Computed values

AuNaS [Fddd, orthorhombic]; r2SCAN meta-GGA; density 6.13 g/cm3; cohesive energy per atom 3.27 eV per atom
BiPd4Te3 [P-6m2]; r2SCAN meta-GGA; density 9.62 g/cm3; energy relative to competing phases 26 meV per atom; cohesive energy per atom 3.54 eV per atom; electronic density of states at the Fermi level N(E$_{F}$) 0.38 per eV per atom
MnSnO2(OH)2 [Pc]; r²SCAN+rVV10; density 4.76 g/cm3; energy relative to competing phases 47 meV per atom; cohesive energy per atom 4.46 eV per atom
Li3VS4 [P-43m]; r²SCAN+rVV10; density 1.64 g/cm3; energy relative to competing phases 33 meV per atom; cohesive energy per atom 3.99 eV per atom
4H-barium rhodate [P6$_{3}$/mmc, hexagonal]; r2SCAN meta-GGA; density 6.94 g/cm3; energy relative to competing phases 15 meV per atom; cohesive energy per atom 5.05 eV per atom; electronic density of states at the Fermi level N(E$_{F}$) 0.49 per eV per atom
In$_{3}$Ni [P4/nmm, tetragonal], nonmagnetic calculation; r2SCAN meta-GGA; density 7.75 g/cm3; cohesive energy per atom 3.09 eV per atom; electronic density of states at the Fermi level N(E$_{F}$) 0.46 per eV per atom
HfRaBr$_{6}$ [R$\bar{3}$, rhombohedral]; r²SCAN+rVV10; density 5.86 g/cm3; energy relative to competing phases -1 meV per atom; cohesive energy per atom 4.08 eV per atom
Al$_{4}$Ni$_{2}$CoFe [P4/mmm, tetragonal]; r2SCAN meta-GGA; density 5.99 g/cm3; energy relative to competing phases 10 meV per atom; cohesive energy per atom 4.67 eV per atom; electronic density of states at the Fermi level N(E$_{F}$) 0.27 per eV per atom
InFe$_{3}$BaO$_{7}$ [P312, trigonal]; r2SCAN meta-GGA; density 5.26 g/cm3; energy relative to competing phases 12 meV per atom; cohesive energy per atom 5.18 eV per atom
Ar$_{4}$CsKTe [R3m, rhombohedral]; r2SCAN meta-GGA; density 2.20 g/cm3; energy relative to competing phases 78 meV per atom; cohesive energy per atom 1.02 eV per atom
perovskite PdSrH$_{3}$; r2SCAN meta-GGA; density 5.85 g/cm3; energy relative to competing phases -52 meV per atom; cohesive energy per atom 3.16 eV per atom; electronic density of states at the Fermi level N(E$_{F}$) 0.13 per eV per atom
ZrScCl$_{6}$ [Pmma, orthorhombic]; r²SCAN+rVV10; density 2.76 g/cm3; energy relative to competing phases 42 meV per atom; cohesive energy per atom 4.53 eV per atom; electronic density of states at the Fermi level N(E$_{F}$) 0.13 per eV per atom